HfS2(0001) deposited on BaSiO3(001) / r2SCAN+rVV10 with HSE06 band edges / valence band offset of HfS2 with respect to BaSiO3 -0.13 eV / conduction band offset of HfS2 with respect to BaSiO3 -4.75 eV
C2/m Sc2Si2O7(110) on P42/mnm GeO2(100) / r2SCAN+rVV10 with HSE06 band edges / valence band offset of Sc2Si2O7 with respect to GeO2 0.06 eV / conduction band offset of Sc2Si2O7 with respect to GeO2 2.70 eV
PbBr2(001) deposited on InS(010) / r2SCAN+rVV10 with HSE06 band edges / valence band offset of PbBr2 with respect to InS -1.25 eV
SiC2N4(110) deposited on Ga2AsP(100) [zincblende (110)] / r2SCAN+rVV10 with HSE06 band edges / valence band offset of SiC2N4 with respect to Ga2AsP -1.92 eV / conduction band offset of SiC2N4 with respect to Ga2AsP 1.88 eV
InAs(110) deposited on Cu3VS4(110) / r2SCAN+rVV10 with HSE06 band edges / valence band offset of InAs with respect to Cu3VS4 0.50 eV / conduction band offset of InAs with respect to Cu3VS4 -1.21 eV
GaSb(100) deposited on ZnSnAs2(100), lattice match 3 / r2SCAN+rVV10 with HSE06 band edges (remark: not checked against measurements) / valence band offset of GaSb with respect to ZnSnAs2 0.32 eV / conduction band offset of GaSb with respect to ZnSnAs2 0.30 eV
Cmcm Ta3N5(001) on P63/mmc MgMoN2(0001) / r2SCAN+rVV10 with HSE06 band edges / valence band offset of Ta3N5 with respect to MgMoN2 -1.77 eV / conduction band offset of Ta3N5 with respect to MgMoN2 -0.82 eV
BaMgF4(010) deposited on CoAsS(120) / r2SCAN+rVV10 with HSE06 band edges / valence band offset of BaMgF4 with respect to CoAsS -4.74 eV / conduction band offset of BaMgF4 with respect to CoAsS 2.94 eV
P63/mmc WSe2(0001) on P4mm PbTiO3(100) / r2SCAN+rVV10 with HSE06 band edges / valence band offset of WSe2 with respect to PbTiO3 0.76 eV / conduction band offset of WSe2 with respect to PbTiO3 -0.68 eV
CdZnTe2(100) [zincblende (110)] deposited on InGaSb2(112) [zincblende (110)], lattice match 3 / r2SCAN+rVV10 with dielectric-dependent hybrid r2SCAN band edges (remark: not checked against measurements) / valence band offset of CdZnTe2 with respect to InGaSb2 -0.91 eV / conduction band offset of CdZnTe2 with respect to InGaSb2 0.84 eV
P-4m2 Si3Ge(112) [diamond structure (110)] on F-43m GaAs(110) / r2SCAN+rVV10 with dielectric-dependent hybrid r2SCAN band edges (remark: not checked against measurements) / valence band offset of Si3Ge with respect to GaAs 0.09 eV / conduction band offset of Si3Ge with respect to GaAs -0.46 eV
cubic CdS(100) deposited on InAs(100), lattice match 4 / r2SCAN+rVV10 / valence band offset of CdS with respect to InAs -0.84 eV
HfSe2(0001) deposited on RbNdS2(10-14) / r2SCAN+rVV10 with HSE06 band edges (remark: 4f levels left out) / valence band offset of HfSe2 with respect to RbNdS2 -0.33 eV / conduction band offset of HfSe2 with respect to RbNdS2 -2.41 eV
trigonal La2O3(01-11) deposited on AlGaN2(100) [wurtzite (11-20)] / r2SCAN+rVV10 with HSE06 band edges / valence band offset of La2O3 with respect to AlGaN2 -1.06 eV / conduction band offset of La2O3 with respect to AlGaN2 -0.17 eV
Cm B4C(010) on I-42d AgInTe2(110) / r2SCAN+rVV10 with HSE06 band edges / valence band offset of B4C with respect to AgInTe2 -1.19 eV / conduction band offset of B4C with respect to AgInTe2 1.80 eV
Bi2O3(11-1) deposited on tetragonal ZrO2(101) / r2SCAN+rVV10 with HSE06 band edges / valence band offset of Bi2O3 with respect to ZrO2 1.46 eV